compound; space group; case; method; remark; result
V4Rh; C2/m; (010) surface, 8.3 Å film; r²SCAN+SOC; doubtful: it includes the strain energy of another functional's geometry; surface energy 2.82 J m-2
Cd5S4Se; Cm; neutral Cd vacancy (site 5 of 5), 30-atom cell, from the pure elements; PBEsol+D3(BJ); doubtful: it includes the strain energy of another functional's geometry; defect formation energy 3.72 eV